Computed values

Y7ScO12(11-1) surface (space group C2/c) by r²SCAN -> r2SCAN molecular adsorption energy of H2 -0.13 eV
Ni4Cu7Ga(0001) surface (space group P6_3) by r²SCAN -> r2SCAN molecular adsorption energy of H2 -0.37 eV